Calculated properties

Q: What does r2SCAN meta-GGA give for K1 Li1 O1 (#64)?
A: The mean atomic volume is 14.5 Å³/atom.